First-principles data

MoCl5 adsorbed on a full inhibitor layer of butanethiol (bound by BuSH + F* → C4H9S* + HF; 4.2 per nm²) on amorphous HfO₂ slab terminated by 6.7 F per nm² (1.19 nm² supercell) was studied in rev-vdW-DF2//r2SCAN+rVV10 (remark: not checked against measurements; one patch of a glass that a learned potential made; the slab has a lower form), where its E_ads of the molecule (negative = bound) equals -0.70 eV.
Within transition-state theory on rev-vdW-DF2//r2SCAN+rVV10, bis(ethylcyclopentadienyl)ruthenium adsorbed on a full inhibitor layer of CF3C2H4SH (bound by CF3C2H4SH → C3H4SF3* + ½ H2; 5.6 per nm²), less one molecule per cell, on clean (100)-oriented TiN surface (cell footprint 1.78 nm², gas pressure set to 10 Pa) (remark: not checked against measurements; with estimated vibrations) is found to have a log10 θeq of the intact molecule at 250 °C, neglecting reactions of -9.3.
Within transition-state theory on r2SCAN+rVV10, bis(cyclopentadienyl)nickel adsorbed on a full inhibitor layer of aniline (bound by aniline → C6H6N* + ½ H2; 1.9 per nm²) on bare Ru(0001) (1.57 nm² cell, gas at 10 Pa) (remark: not checked against measurements; with estimated vibrations) is found to have a log10 θeq of the intact molecule at 250 °C, neglecting reactions of -4.9.
The reaction Ru(PhEt)(Et-chd) → Ru(Et-chd)* + PhEt* (Ru(PhEt)(Et-chd) = (1-ethyl-1,4-cyclohexadiene)(ethylbenzene)ruthenium) at a full inhibitor layer of butanethiol (bound by BuSH → C4H9S* + ½ H2; 6.1 per nm²) on clean copper (111) surface (1.48 nm² supercell) was studied in rev-vdW-DF2//r2SCAN+rVV10 (remark: not checked against measurements; a surface atom is drawn up, over an unknown barrier; its electronic state is in doubt; the top may be a constrained point on the way into the layer), where its transition-state energy referenced to the reactants at infinite separation equals 3.16 eV and its ETS(inhibited) − ETS(uninhibited), each at its best site equals 3.19 eV.
The reaction Hf(MeCp)2Me(OMe) → C14H19HfO* + H* (by C-H scission; Hf(MeCp)2Me(OMe) = methoxo(methyl)bis(methylcyclopentadienyl)hafnium) at a full inhibitor layer of butanethiol (bound by BuSH → C4H9S* + ½ H2; 6.1 per nm²) on bare W(110) (1.48 nm² cell, gas at 10 Pa) was studied in transition-state theory on rev-vdW-DF2//r2SCAN+rVV10 (remark: not checked against measurements; from a constrained structure, not a true saddle; the final products' energy is unknown; with estimated vibrations), where its log10 of the net rate per site in s⁻¹ at 150 °C, for this reaction in the absence of competing ones equals -89.8, its log10 of the net rate per site in s⁻¹ at 250 °C, for this reaction in the absence of competing ones equals -73.4 and its log10 of the net rate per site in s⁻¹ at 350 °C, for this reaction in the absence of competing ones equals -62.3.
The reaction O-H* + Ru(tmm)(CO)3 → O-Ru(CO)3(tmm·H)* (Ru(tmm)(CO)3 = tricarbonyl(trimethylenemethane)ruthenium) at a full inhibitor layer of benzoic acid (bound by PhCOOH + OH* → C7H5O2* + H2O; 3.4 per nm²), less one molecule per cell, on non-crystalline SiO₂ with 4.1 surface OH groups per square nanometer (1.45 nm² supercell) was studied in optB88-vdW//r2SCAN+rVV10 (remark: not checked against measurements; one patch of a glass that a learned potential made; the slab has a lower form), where its transition-state energy referenced to the reactants at infinite separation equals 0.90 eV, its surface reaction barrier starting from the adsorbed state equals 1.98 eV, its ETS(inhibited) − ETS(uninhibited), each at its best site equals 1.00 eV and its ΔE_rxn (separated reactants → adsorbed products) equals 0.27 eV.